We ran RPBE on Al migration along the N-terminated Rh(111)/TiN(111) coincidence interface (16:13 lattice match, 13.9° rotation, strains of -0.4% and -0.4% in TiN) (remark: the same calculation in r2SCAN missed its lab check; an idealized interface) and found that its ΔE for moving the solute from its most stable bulk Rh site to the segregation site (negative = downhill) is -0.21 eV.